DFT results

- AsNO (space group I212121): r²SCAN-L conduction-band effective mass 0.50 mₑ
- monoclinic Ba<sub>2</sub>GeF<sub>8</sub> (space group C2/m, No. 12): evGW0@r²SCAN computed smallest direct gap 9.922 eV
- orthorhombic BiCN<sub>2</sub>F (space group Cmcm, No. 63): DFT (PBEsol) lowest ω<sub>opt</sub>(Γ) (< 0 if imaginary) 39.54 1/cm, mean electronic dielectric constant ε<sub>∞</sub> 6.829, long-wavelength index of refraction (isotropic average) 2.613
- rhombohedral BiSc<sub>2</sub>NaO<sub>6</sub> (space group R3, No. 146): DFT (PBEsol) conduction-band effective mass 0.65 mₑ